Computed values

amorphous form of InGaZnO₄, Ga atom (bonded to 4 O; 3.75 Å from the defect) at an O vacancy (charge +2; the missing O was bonded to 2 In, 1 Ga and 1 Zn; nearest metals Zn at 2.5 Å, In at 2.5 Å, Ga at 2.7 Å, In at 2.8 Å and Zn at 3.1 Å) by LAK on r2SCAN geometries (remark: such values missed their lab check; a learned potential made the glass) -> quadrupole coupling C_Q of ⁷¹Ga -19.3 MHz